Simulation summary

Cu3WTi4 (space group P4/mmm), -4.5% (100) biaxial strain, out-of-plane dimension fixed by DFT (r2SCAN) -> net magnetic moment μ 0.28 μB per atom
C6H12O6Re2S2 (space group P-1), at 8 GPa by DFT-LDA -> effective mass of electrons 1.63 m_0
BiIn2Au8 (space group P-1) by DFT (r2SCAN) -> volume per atom 20.2 Å^3/atom
Be2Hg5Te7 (space group R-3m) by DFT (r2SCAN) -> volume per atom 25.9 Å^3/atom
AuSrGe2 (space group Cmcm) by DFT (r2SCAN) -> volume per atom 23.0 Å^3/atom
TaCuLi2S4 (space group Pc) by DFT (r2SCAN) -> effective mass of electrons 1.27 m_0
Ga2CaSr2As4 (space group C2/m), -3.6% (001) biaxial strain, out-of-plane dimension fixed by DFT (r2SCAN) -> strain energy E_s 27.06 meV atom⁻¹, mean in-plane stress (negative in compression) -5.046 GPa
Sn4Mo3ReW4 (space group Amm2), (100)-plane biaxial strain: -1.5% by DFT (r2SCAN) -> a 4.541 Å, lattice parameter b 4.431 Å, lattice parameter c 21.66 Å, ρ 12.83 g/cc, average distance from each atom to its closest neighbor 2.696 Å, distance from rhenium to the closest atom in its first coordination shell 2.634 Å
Ge3Si3N8 (space group C2) by hybrid DFT (HSE06) (remark: doubtful: two programs disagree under PBEsol) -> heat of formation -0.62 eV per atom
1T''-VTe2 (space group C2/m), (010)-plane biaxial strain: -1% by r²SCAN+D3(BJ) -> volume per atom 23.9 Å^3/atom
C4H7I2NSe2 (space group Cc) by DFT (r2SCAN) -> heat of formation -0.11 eV per atom
Cu2AgAsS4 (space group Pmn21) by DFT (PBEsol) -> heat of formation -0.19 eV per atom
Rb2SrF2I2 (space group I4/mmm), on the lattice of Rb2CaF2I2 by OFR2 -> effective mass of electrons 0.35 m_0
AsOF (space group Cc), at 8 gigapascals by HSE06+D3 -> volume per atom 12.9 Å^3/atom
Cu5Pt3 (space group I-4m2) by PET-OMat-S (machine-learned potential) -> volume per atom 13.3 Å^3/atom
SnTa2 (space group P63/mmc) by SevenNet-0 (machine-learned potential) -> elastic constant C44 7.57 GPa, Poisson's ratio (Voigt–Reuss–Hill average) 0.441
In2LaNaI6 (space group R3), [0001] axis strained uniaxially by -3% by DFT (PBEsol) -> reciprocal of the direction-averaged inverse hole effective mass 1.275 m_0, strain energy E_s 0.933 meV atom⁻¹, axial stress under uniaxial loading (tensile positive) -0.203 GPa
CdSrK2Sb2 (space group P-4m2), with the lattice vectors of Rb2SrCdSb2 by DFT (r2SCAN) (remark: doubtful) -> reciprocal of the direction-averaged inverse hole effective mass 0.402 m_0
Sn2Ta2NiCo6 (space group P3m1) by MACE-MPA-0 (machine-learned potential) -> elastic constant C44 30.45 GPa, Poisson's ratio (Voigt–Reuss–Hill average) 0.419, polycrystalline longitudinal sound velocity 4.541 km s⁻¹, speed of sound (shear waves, polycrystal) 1.694 km s⁻¹, elastic Debye temperature θ_D 237.6 K
Mo3ZrS5Te3 (space group P3m1) by rev-vdW-DF2 -> density of states N(E) averaged over approximately E_F ± 0.4 eV 0.297 states/eV per atom, spin polarization near the Fermi level 5.27 %, largest local spin magnetic moment μ_spin 0.144 μB
Li8Ag (space group I4/mmm) by DFT (PBEsol) -> volume per atom 18.1 Å^3/atom
Cu2SrGeSb2 (space group P-3m1), +2% (0001) biaxial strain, out-of-plane dimension fixed by hybrid DFT (HSE06) -> density of states N(E) averaged over approximately E_F ± 0.2 eV 0.062 states/eV per atom, strain energy E_s 8.503 meV atom⁻¹, mean in-plane stress (negative in compression) 2.814 GPa
AuSi4Sb2 (space group C2/m) by PET-OMat-S (machine-learned potential) -> lowest q = 0 optical phonon frequency ν_opt (minus sign if imaginary) 63.11 cm-1
LuLaSi2 (space group Amm2) by hybrid DFT (HSE06) -> calculated bandgap energy 0.00 eV
Pd2WTiSi2 (space group P21/m) by DFT-LDA (remark: doubtful: it includes the strain energy of another functional's geometry) -> heat of formation -0.59 eV per atom
Al3Pd4Hf (space group R-3m) by PET-OMAD-S (machine-learned potential) -> lowest q = 0 optical phonon frequency ν_opt (minus sign if imaginary) 75.73 cm-1
IrNbPb2O6 (space group P4/mmm), P4/mmm chemical order, 33% hetero-pairs by DFT (r2SCAN) -> ρ 10.08 g/cc, average distance from each atom to its closest neighbor 2.136 Å
TiZr2S3Se3 (space group R3) by rev-vdW-DF2 (remark: doubtful: the gap is so narrow that the bands may be crossed or inverted) -> calculated bandgap energy 0.14 eV
cubic perovskite NiTlF3 by RPA@r²SCAN (remark: not the ground state) -> heat of formation -2.03 eV per atom
Ru2Mn2Ti2ZrHf (space group P-4m2) by rVV10 -> net magnetic moment μ 0.07 μB per atom
Xe (space group P63/mmc), at 2 gigapascals by rev-vdW-DF2 -> effective mass of electrons 0.32 m_0
Bi2Eu2Yb2O (space group I4/mmm), (001)-plane biaxial strain: +4.5% by DFT (PBEsol) (remark: doubtful: the average over energy may be far from the value at the Fermi level itself, and can even change the other way) -> density of states N(E) averaged over approximately E_F ± 0.2 eV 1.348 states/eV per atom